Simulation summary

| crystal | system | method | remark | result |
|---|---|---|---|---|
| gas-phase reaction AlF2 → AlF + F | - | ωB97M-V//PBE0-D3(BJ) | not checked against measurements | enthalpy of bond dissociation at 298 K 418.6 kJ/mol; Gibbs free energy of reaction at 298 K and 1 bar 386 kJ/mol; Gibbs free energy of reaction at 500 K and 1 bar 364 kJ/mol; Gibbs free energy of reaction at 700 K and 1 bar 341 kJ/mol |
| gas-phase reaction ZnMe2(NMe3) → ZnMe2 + NMe3 | - | PBE0-D3(BJ) | not checked against measurements | enthalpy of bond dissociation at 298 K 36.1 kJ/mol; reaction entropy at a temperature of 298 K and a pressure of 1 bar 140 J/(mol K) |
| gas-phase reaction GeF4(py) → GeF4 + pyridine | py: pyridine | CCSD(T)//PBE0-D3(BJ) | not checked against measurements | enthalpy of bond dissociation at 298 K 73.7 kJ/mol |
| gas-phase reaction LaF → La + F | - | ωB97M-V//PBE0-D3(BJ) | not checked against measurements; spin-contaminated; spin-orbit coupling is treated only roughly; a ground state's spin is unsure | enthalpy of bond dissociation at 298 K 658.5 kJ/mol; Gibbs free energy of reaction at 298 K and 1 bar 628 kJ/mol; Gibbs free energy of reaction at 500 K and 1 bar 607 kJ/mol; Gibbs free energy of reaction at 700 K and 1 bar 585 kJ/mol |
| the gas-phase reaction Ti(vinyl)4 → Ti(vinyl)3 + vinyl | - | r2SCAN-D4//PBE0-D3(BJ) | not checked against measurements | enthalpy of bond dissociation at 298 K 244.5 kJ/mol |
| the gas-phase reaction TiI → Ti + I | - | ωB97M-V//PBE0-D3(BJ) | a ground state's spin is unsure | enthalpy of bond dissociation at 298 K 274.3 kJ/mol; Gibbs free energy of reaction at 298 K and 1 bar 247 kJ/mol; Gibbs free energy of reaction at 500 K and 1 bar 228 kJ/mol; Gibbs free energy of reaction at 700 K and 1 bar 209 kJ/mol |
| the gas-phase reaction Ta(tBu)F4 → TaF4 + tBu | - | ωB97M(2)//PBE0-D3(BJ) | - | enthalpy of bond dissociation at 298 K 261.5 kJ/mol |
| gas-phase reaction Pt(C2H4)(CO)3 → Pt(CO)3 + C2H4 | - | ωB97M(2)//PBE0-D3(BJ) | not checked against measurements | enthalpy of bond dissociation at 298 K 39.0 kJ/mol |
| gas-phase reaction PbI3 → PbI2 + I | - | ωB97M-V//PBE0-D3(BJ) | - | enthalpy of bond dissociation at 298 K 46.3 kJ/mol; Gibbs free energy of reaction at 298 K and 1 bar 10 kJ/mol; Gibbs free energy of reaction at 500 K and 1 bar -16 kJ/mol; Gibbs free energy of reaction at 700 K and 1 bar -43 kJ/mol |
| gas-phase reaction Hf(NMe2)2(OH)2 → Hf(NMe2)(OH)2 + NMe2 | - | r2SCAN-D4//PBE0-D3(BJ) | not checked against measurements | enthalpy of bond dissociation at 298 K 347.9 kJ/mol |
| the gas-phase reaction MgCpMe → MgCp + Me | - | ωB97M(2)//PBE0-D3(BJ) | not checked against measurements | enthalpy of bond dissociation at 298 K 266.3 kJ/mol |
| gas-phase reaction GaCl2(OtBu) → GaCl(OtBu) + Cl | - | ωB97M-V//PBE0-D3(BJ) | not checked against measurements | enthalpy of bond dissociation at 298 K 408.8 kJ/mol; Gibbs free energy of reaction at 298 K and 1 bar 367 kJ/mol; Gibbs free energy of reaction at 500 K and 1 bar 339 kJ/mol; Gibbs free energy of reaction at 700 K and 1 bar 310 kJ/mol |